Sc₂BiSe in #160 was studied in r²SCAN, where its interband part of Im ε(ω) at a photon energy of 3 eV equals 10 and its interband part of Im ε(ω) at a photon energy of 5 eV equals 6.7.